Simulation summary

Calculations on 2H-phase MoSe2 (P63/mmc) with 6.25% substitution of As for Se (dopant density 2.0×10²¹ cm⁻³) (layered bulk crystal, periodic neutral dopants, pristine r2SCAN+rVV10 cell, no SOC) with HSE06 on r2SCAN+rVV10 geometries (remark: not checked against measurements; the sampled k-points may miss some valleys) yield a Fermi level position below the valence band maximum of the undoped host at the same hole concentration with a jellium background of 0.482 eV.